Computed values

K2Na(CO3)(HCO3)·2H2O [Pnma] / r2SCAN+rVV10 / largest phonon frequency in the Brillouin zone: 3507 cm⁻¹ / highest LO phonon frequency at Γ: 3507 cm⁻¹ / arithmetic mean of the phonon frequencies: 800 cm⁻¹ / Debye temperature from the mean lattice vibrational frequency: 1536 K / maximum phonon gap width Δω_max: 1164 cm⁻¹ / zero-point energy: 148.9 meV per atom
SrCu2(BO3)2 [I4/mcm] / r2SCAN and HSE06 (remark: has imaginary modes) / high-frequency dielectric constant: 3.03 / refractive index: 1.74 / birefringence: 0.245 / sub-bandgap reflectance: 0.073 / αe: 13.0 Å³ per formula unit / ωLO,max: 1429 cm⁻¹
A15 Mo3Ge / r2SCAN meta-GGA / average volume per atom: 15 Å3/atom
K2ZrGe2O7 [C2/c] / r2SCAN meta-GGA / εs: 12
Fe7Pt [Im-3m] / r2SCAN meta-GGA / average on-site IFC (Fe): 167 N/m / average on-site IFC (Pt): 262 N/m
NaCl-type HoAs / r2SCAN + spin-orbit coupling (remark: The undoped crystal's own electrons and holes change the coefficient by 10 μV/K or more up to 10²⁰ per cm³ at 300 K, up to 10²¹ at 600 K and up to 10²¹ at 900 K, and the second set's often at heavier doping and lower temperature too. Those values, of which some even have their sign reversed, hang on the overlap, and on giving electrons and holes the same relaxation time. r2SCAN can close a real gap. In the DFT code and without spin-orbit coupling, HSE06 gives these bands no gap) / thermopower S (undoped, T = 300 K): -7 uV/K / thermopower S (undoped, T = 600 K): -14 uV/K / thermopower S (undoped, T = 900 K): -19 uV/K
KFeS2 [C2/c], 300 K / r2SCAN meta-GGA / κph: 1.4 W m⁻¹ K⁻¹ / κ_lat without phonon-isotope scattering: 1.4 W m⁻¹ K⁻¹ / lattice thermal conductivity κL for 100 nm grains: 1.3 W m⁻¹ K⁻¹ / phononic thermal diffusivity: 0.93 mm²/s / constant-volume heat capacity: 1.52 MJ/(m³ K) / mode-heat-capacity-weighted average anharmonic linewidth as a percentage of frequency: 4.1
rock-salt ErBi, conduction electrons / r2SCAN + spin-orbit coupling (remark: The undoped crystal's own electrons and holes change the coefficient by 10 μV/K or more up to 10²¹ per cm³ at 300 K, up to 10²¹ at 600 K and up to 10²¹ at 900 K, and the second set's often at heavier doping and lower temperature too. Those values hang on the overlap, and on giving electrons and holes the same relaxation time. r2SCAN can close a real gap. In the DFT code and without spin-orbit coupling, HSE06 gives these bands no gap) / Seebeck coefficient (1e+18 cm⁻³ doping, 300 K): -6 uV/K / Seebeck coefficient (1e+19 cm⁻³ doping, 300 K): -6 uV/K / Seebeck coefficient (1e+20 cm⁻³ doping, 300 K): -7 uV/K / Seebeck coefficient (1e+21 cm⁻³ doping, 300 K): -8 uV/K